First-principles data

austenite (Fe) / SCAN (remark: not the ground state) / density of states at the Fermi level 0.808 states/eV per atom / mean Fermi velocity 4.060 10⁵ m/s / spin polarisation near the Fermi level -67.52 % / largest spin moment on one atom 2.678 μB [experiment: ordered moment 0.7 μB (fcc, for Fe, metastable fcc phase)]
Mg16ScAl12 in #217, silver on the magnesium site (Ag_Mg) (16-fold site), 1 in every 16 substituted / GGA-PBEsol / density of states within about 0.4 eV of the Fermi level 0.382 states/eV per atom
AlFe2Si in Fm-3m, (110) surface, 7.9 Å film / GGA-PBEsol (remark: doubtful) / surface energy 2.51 J/m²
WMoN2 in #164, (10-10) surface, t_film = 4.9 Å / r²SCAN / calculated band gap 0.00 eV
AlB2P2Sb in P3m1, (11-20) surface, 3.6 Å film / SevenNet-0 (machine-learned potential) / surface energy 0.47 J/m²
BaCaSb4 in #6, cadmium on the antimony site (Cd_Sb) (site 4 of 4), 1 in every 16 substituted / MACE-MPA-0 (machine-learned potential) / substitution energy 0.14 eV
ZrPCl in P3m1, S substituting for Cl, under +2.4% of biaxial strain in the (0001) plane, 1 in 9 / r²SCAN (remark: doubtful: it includes the strain energy of another functional's geometry) / substitution energy 1.62 eV
ZB InP / r²SCAN / longitudinal speed of sound in a polycrystal 4.937 km/s / transverse speed of sound in a polycrystal 2.716 km/s / elastic Debye temperature 305.3 K [experiment: longitudinal speed of sound 5.13 km/s, transverse speed of sound 3.08 km/s, Debye temperature 412 K (sphalerite, 140 K, calorimetric, from heat capacity at the stated temperature)]
NbW3S5Se3 in #8 / PBE+D3(BJ) / lattice constant a 25.24 Å / lattice constant b 3.234 Å / lattice constant c 5.598 Å
beta-ThNi2P2 / optB86b-vdW / density of states within about 0.2 eV of the Fermi level 0.456 states/eV per atom
GaAl2As3 in #44, (010) surface, t_film = 12.2 Å / GGA-PBE / calculated band gap 1.07 eV
Fe4Ni in I4/m / PET-OMat-S (machine-learned potential) / elastic constant C44 104.1 GPa / Poisson's ratio (Hill average) 0.325 / longitudinal speed of sound in a polycrystal 5.469 km/s / transverse speed of sound in a polycrystal 2.787 km/s / elastic Debye temperature 411.1 K
NiAs-type VP, (10-10) surface, t_film = 5.4 Å / GGA-PBEsol / mean distance to the nearest neighbour 2.340 Å / distance between the film's outermost nuclei 4.624 Å / shortest distance between two atoms 2.326 Å
CoAuTl2Al2 in R-3m, (11-20) surface, 4.2 Å film / r²SCAN (remark: doubtful: it includes the strain energy of another functional's geometry) / surface energy 0.93 J/m²
corundum-type In2O3 in #167, (0001) surface, t_film = 12.1 Å / HSE06@PBE / calculated smallest direct gap 2.678 eV [experiment: bulk In2O3 (bixbyite, Ia-3): band gap 2.9 eV (direct)]
Zr4TiCN4 in #71, oxygen on the nitrogen site (O_N) (next to 2 Ti and 4 Zr), 25% O doping / r²SCAN / lattice constant a 3.231 Å / lattice constant b 4.519 Å / lattice constant c 16.22 Å / mean distance from the doped site to its 6 nearest neighbours 2.326 Å / change in volume per atom 0.332 %
SiGe in Iba2, Sn substituting for Ge, 1 in 16 / r²SCAN / density of states within about 0.4 eV of the Fermi level 0.114 states/eV per atom
wurtzite InN in P63mc, (10-10) surface, 9.3 Å film / revPBE+D3(BJ) (remark: doubtful: it includes the strain energy of another functional's geometry) / surface energy 1.59 J/m²
MgCd2Cl6 in P-31m, sheet, 2 layers / r²SCAN+D3(BJ) (remark: doubtful) / hole mass (harmonic mean over directions) 1.367 m_e
MgPb in #123, (110) surface, t_film = 13.1 Å / DFT-LDA / work function 4.06 eV
FeTeS in Pmn21 / optB86b-vdW / calculated band gap 0.35 eV
HfMoN2 in #187, neutral antisite molybdenum on the hafnium sublattice (Mo_Hf), calculated in a cell of 32 atoms / LAK / density of states within about 0.4 eV of the Fermi level 0.411 states/eV per atom
VWN2 in #44, niobium on the vanadium site (Nb_V), 1 in every 8 substituted / GGA-PBEsol / density of states within about 0.4 eV of the Fermi level 0.472 states/eV per atom
Mg2OsH6 in #225 / GGA-PBEsol / lattice constant a 6.613 Å [experiment: a = 6.683 Å (K2PtCl6 type, powder, X-ray and neutron diffraction)]